First-principles data

Compound, Symmetry, System, Theory, Remark, Result
GaNaK2As2, "Ibam, No. 72", -, r2SCAN + spin-orbit coupling, -, "Seebeck coefficient S (undoped, DOS scattering, 900 K) -773 uV/K"
Ca2AlWO6, P21/c, -, r2SCAN+U, -, E_hull 26 meV atom⁻¹; ρ 5.85 g cm⁻³
SnBaTeO6, "P-31c, No. 163", electron transport, r2SCAN + spin-orbit coupling, -, "S (600 K, doping 1e+18 cm⁻³) -487 uV/K; S (600 K, doping 1e+19 cm⁻³) -292 uV/K; S (600 K, doping 1e+20 cm⁻³) -124 uV/K"
BaSrAs4, Pm, at 300 K, r2SCAN+rVV10, -, median mean free path (MFP) of heat-conducting phonons 16 nm; median group speed of heat-conducting phonon modes 1.9 km s⁻¹; median phonon lifetime (heat-carrying modes) 8.0 ps
NiCaP2O7, "P-1, No. 2", -, r2SCAN+U and HSE06, -, wavenumber of the highest-lying longitudinal polar phonon 1253 cm⁻¹
BaZnBe2B2O6F2, "P-3, No. 147", -, r2SCAN meta-GGA, -, "root mean square atomic displacement (Ba, ∥ c, 298 K) 0.099 Å; rms displacement of Ba perpendicular to c at 298 K 0.075 Å; root mean square atomic displacement (Zn, ∥ c, 298 K) 0.081 Å; rms displacement of Zn perpendicular to c at 298 K 0.073 Å; root mean square atomic displacement (Be, ∥ c, 298 K) 0.090 Å; rms displacement of Be perpendicular to c at 298 K 0.069 Å"
Sr3LaNb3O12, R3, -, r2SCAN meta-GGA, signs depend on the cell's orientation, electronic contribution to the electro-optic coefficient r11 -0.29 pm/V; electronic contribution to the electro-optic coefficient r33 0.41 pm/V; electronic contribution to the electro-optic coefficient r51 0.20 pm/V; electronic contribution to the electro-optic coefficient r22 -0.07 pm/V; electronic contribution to the electro-optic coefficient r13 0.17 pm/V; electronic contribution to the electro-optic coefficient r41 0.00 pm/V
NiTi4P6O24, "R-3, No. 148", -, HSE06 hybrid DFT, -, high-frequency dielectric constant ε∞ 3.37; refractive index (RI) 1.84; n_max − n_min 0.034; reflectance R (hν < Eg) 0.087; electronic polarizability volume 45.9 Å³ per formula unit